First-principles data

Sc2AuIn (space group P4/mmm), at 2 GPa / HSE06 hybrid DFT / lowest optical-branch frequency at the BZ center (negative for an imaginary mode): 73.15 cm⁻¹